Simulation summary

r2SCAN+rVV10 shifted to the HSE06 gap run on K-struvite (KMgPO₄·6H₂O) finished: refractive index at long wavelengths = 1.49, electronic permittivity = 2.21, refractive index at 589 nm = 1.49, birefringence at long wavelengths = 0.004, birefringence at 589 nm = 0.004, Abbe number = 84
r2SCAN+rVV10 shifted to the HSE06 gap run on TlCa₂PuBr₈ (space group P2/m) finished: refractive index at long wavelengths = 1.81, electronic permittivity = 3.28, refractive index at 589 nm = 1.85, birefringence at long wavelengths = 0.027, birefringence at 589 nm = 0.028, onset of direct absorption at 1 per μm = 4.23 eV
r2SCAN+rVV10 shifted to the HSE06 gap run on Ru(HF₂)F₄ (space group P-1) finished: refractive index at long wavelengths = 1.76, electronic permittivity = 3.10, refractive index at 589 nm = 1.81, birefringence at long wavelengths = 0.247, birefringence at 589 nm = 0.287, Abbe number = 17
r2SCAN+U shifted to the HSE06 gap run on VF₃ (space group C2/c) finished: refractive index at long wavelengths = 1.63, electronic permittivity = 2.66, refractive index at 589 nm = 1.69, birefringence at long wavelengths = 0.038, birefringence at 589 nm = 0.052, Abbe number = 10 [expt.: VF3 (R-3c): refractive index 1.544 (at 589 nm, along c)]
r2SCAN shifted to the HSE06 gap run on Ba2PoO4 (space group I4/mmm) finished: refractive index at long wavelengths = 2.55, electronic permittivity = 6.49, refractive index at 589 nm = 2.29, birefringence at long wavelengths = 0.426, birefringence at 589 nm = 0.075, onset of direct absorption at 1 per μm = 0.93 eV
r2SCAN+rVV10 shifted to the HSE06 gap run on Rb₂Te₂ (space group Pbam) finished: refractive index at long wavelengths = 2.38, electronic permittivity = 5.66, refractive index at 589 nm = 3.03, birefringence at long wavelengths = 0.659, birefringence at 589 nm = 1.577, onset of direct absorption at 1 per μm = 2.23 eV
r2SCAN shifted to the HSE06 gap run on 36H-SiC finished: refractive index at long wavelengths = 2.50, electronic permittivity = 6.25, refractive index at 589 nm = 2.57, birefringence at long wavelengths = 0.034, birefringence at 589 nm = 0.041, Abbe number = 31 [expt.: SiC (phase not stated): electronic permittivity 6.7 (table mostly at 300 K); SiC (wurtzite, P63mc): refractive index 2.648 (at 589.5 nm); SiC (α (4H or 6H)): size of the birefringence 0.043 (single crystal, at 589 nm)]
r2SCAN shifted to the HSE06 gap run on Li3AuO3 (space group P42/mnm) finished: refractive index at long wavelengths = 2.05, electronic permittivity = 4.20, refractive index at 589 nm = 2.13, birefringence at long wavelengths = 0.405, birefringence at 589 nm = 0.467, Abbe number = 18
r2SCAN+rVV10 shifted to the HSE06 gap run on In2ZrBr6 (space group P4/mnc) finished: refractive index at long wavelengths = 2.24, electronic permittivity = 5.04, refractive index at 589 nm = 2.39, birefringence at long wavelengths = 0.013, birefringence at 589 nm = 0.006, Abbe number = 10
r2SCAN+rVV10 shifted to the HSE06 gap run on K₂Ag₂TiS₄ (space group P4₂/mcm) finished: refractive index at long wavelengths = 2.24, electronic permittivity = 5.02, refractive index at 589 nm = 2.39, birefringence at long wavelengths = 0.046, birefringence at 589 nm = 0.042, onset of direct absorption at 1 per μm = 2.79 eV
r2SCAN+U shifted to the HSE06 gap run on Na2VO(P2O7) (space group P4bm) finished: refractive index at long wavelengths = 1.62, electronic permittivity = 2.62, refractive index at 589 nm = 1.64, birefringence at long wavelengths = 0.106, birefringence at 589 nm = 0.112, Abbe number = 56
r2SCAN shifted to the HSE06 gap run on CaCO₃ (space group Ama2) finished: refractive index at long wavelengths = 1.62, electronic permittivity = 2.63, refractive index at 589 nm = 1.64, birefringence at long wavelengths = 0.165, birefringence at 589 nm = 0.172, Abbe number = 64 [expt.: CaCO3 (calcite): refractive index 1.658 (at 589 nm, one index of a birefringent crystal); CaCO3 (calcite, R-3c): electronic permittivity 2.182 (along c, extrapolated from visible refractive index, refractive index dispersion), size of the birefringence 0.172 (at 589 nm)]
r2SCAN+rVV10 shifted to the HSE06 gap run on InSn₂Br₅ (space group I4/mcm) finished: refractive index at long wavelengths = 2.45, electronic permittivity = 6.03, refractive index at 589 nm = 2.65, birefringence at long wavelengths = 0.084, birefringence at 589 nm = 0.137, Abbe number = 9.0
r2SCAN+rVV10 shifted to the HSE06 gap run on C₈H₂₂N₂O₇ (space group P2₁) finished: refractive index at long wavelengths = 1.56, electronic permittivity = 2.42, refractive index at 589 nm = 1.57, birefringence at long wavelengths = 0.063, birefringence at 589 nm = 0.068, Abbe number = 63
r2SCAN+U shifted to the HSE06 gap run on Ra₃Mn₂RuO₉ (space group R3m) finished: refractive index at long wavelengths = 2.35, electronic permittivity = 5.50, refractive index at 589 nm = 2.64, birefringence at long wavelengths = 0.199, birefringence at 589 nm = 0.437, onset of direct absorption at 1 per μm = 2.10 eV
r2SCAN+rVV10 shifted to the HSE06 gap run on Ga(NO₂)(NO₃)₄ (space group C2) finished: refractive index at long wavelengths = 1.66, electronic permittivity = 2.75, refractive index at 589 nm = 1.69, birefringence at long wavelengths = 0.080, birefringence at 589 nm = 0.088, Abbe number = 32
r2SCAN shifted to the HSE06 gap run on EuSi(PO4)2 (space group C2/m) finished: refractive index at long wavelengths = 1.64, electronic permittivity = 2.70, refractive index at 589 nm = 1.66, birefringence at long wavelengths = 0.028, birefringence at 589 nm = 0.028, Abbe number = 63
r2SCAN shifted to the HSE06 gap run on FrPdF₃ (space group Pm-3m) finished: refractive index at long wavelengths = 1.93, electronic permittivity = 3.71, refractive index at 589 nm = 2.02, Abbe number = 12, onset of direct absorption at 1 per μm = 4.04 eV, theoretical onset above band gap = 0.41 eV
r2SCAN shifted to the HSE06 gap with spin–orbit coupling run on Li2Po (space group Fm-3m) finished: refractive index at long wavelengths = 2.39, electronic permittivity = 5.72, refractive index at 589 nm = 2.68, onset of direct absorption at 1 per μm = 2.02 eV, theoretical onset above band gap = 0.07 eV, onset of direct absorption at 10 per μm = 3.32 eV
r2SCAN+rVV10 shifted to the HSE06 gap run on SrB₂Se₆ (space group Cmc2₁) finished: refractive index at long wavelengths = 2.41, electronic permittivity = 5.81, refractive index at 589 nm = 2.56, birefringence at long wavelengths = 0.228, birefringence at 589 nm = 0.291, Abbe number = 11
r2SCAN shifted to the HSE06 gap run on KVO₂(IO₃)₂·H₂O (space group P2₁2₁2₁) finished: refractive index at long wavelengths = 1.91, electronic permittivity = 3.65, refractive index at 589 nm = 1.96, birefringence at long wavelengths = 0.087, birefringence at 589 nm = 0.092, Abbe number = 26
r2SCAN+U+rVV10 shifted to the HSE06 gap run on CoOF₃ (space group C2/m) finished: refractive index at long wavelengths = 1.71, electronic permittivity = 2.91, refractive index at 589 nm = 1.78, birefringence at long wavelengths = 0.141, birefringence at 589 nm = 0.230, Abbe number = 8.0
r2SCAN+U+rVV10 shifted to the HSE06 gap run on RbMn₂PuBr₈ (space group P-3) finished: refractive index at long wavelengths = 1.76, electronic permittivity = 3.09, refractive index at 589 nm = 1.79, birefringence at long wavelengths = 0.034, birefringence at 589 nm = 0.038, Abbe number = 37
r2SCAN shifted to the HSE06 gap with spin–orbit coupling run on RbBi (space group P2₁/c) finished: refractive index at long wavelengths = 3.45, electronic permittivity = 11.9, refractive index at 589 nm = 2.51, birefringence at long wavelengths = 1.117, birefringence at 589 nm = 0.919, onset of direct absorption at 1 per μm = 0.69 eV
r2SCAN shifted to the HSE06 gap run on TlCd₂NpO₆ (space group R3) finished: refractive index at long wavelengths = 2.36, electronic permittivity = 5.55, refractive index at 589 nm = 2.48, birefringence at long wavelengths = 0.030, birefringence at 589 nm = 0.178, onset of direct absorption at 1 per μm = 2.00 eV
r2SCAN shifted to the HSE06 gap with spin–orbit coupling run on IrAsCl₂ (space group P3m1) finished: refractive index at long wavelengths = 2.54, electronic permittivity = 6.46, refractive index at 589 nm = 2.72, birefringence at long wavelengths = 0.149, birefringence at 589 nm = 0.224, Abbe number = 10
r2SCAN shifted to the HSE06 gap run on RuS₂ (space group Pnnm) finished: refractive index at long wavelengths = 3.59, electronic permittivity = 12.9, refractive index at 589 nm = 4.13, birefringence at long wavelengths = 0.192, birefringence at 589 nm = 0.362, onset of direct absorption at 1 per μm = 2.32 eV
r2SCAN+U shifted to the HSE06 gap run on BiCrO₃ (space group P2₁/c) finished: refractive index at long wavelengths = 2.43, electronic permittivity = 5.89, refractive index at 589 nm = 2.55, birefringence at long wavelengths = 0.061, birefringence at 589 nm = 0.079, Abbe number = 15
r2SCAN+rVV10 shifted to the HSE06 gap run on Na₃DyI₆ (space group C2) finished: refractive index at long wavelengths = 1.93, electronic permittivity = 3.71, refractive index at 589 nm = 1.99, birefringence at long wavelengths = 0.006, birefringence at 589 nm = 0.007, Abbe number = 21
r2SCAN+U shifted to the HSE06 gap run on Dy₅Mo₂O₁₂ (space group C2) finished: refractive index at long wavelengths = 2.21, electronic permittivity = 4.90, refractive index at 589 nm = 2.47, birefringence at long wavelengths = 0.221, birefringence at 589 nm = 0.713, onset of direct absorption at 1 per μm = 1.73 eV
r2SCAN+rVV10 shifted to the HSE06 gap run on K3Tl3CaBr8 (space group R-3m) finished: refractive index at long wavelengths = 1.82, electronic permittivity = 3.30, refractive index at 589 nm = 1.87, birefringence at long wavelengths = 0.034, birefringence at 589 nm = 0.040, Abbe number = 23
r2SCAN+rVV10 shifted to the HSE06 gap run on C11H13N5O6 (space group P-1) finished: refractive index at long wavelengths = 1.74, electronic permittivity = 3.02, refractive index at 589 nm = 1.79, birefringence at long wavelengths = 0.261, birefringence at 589 nm = 0.302, Abbe number = 19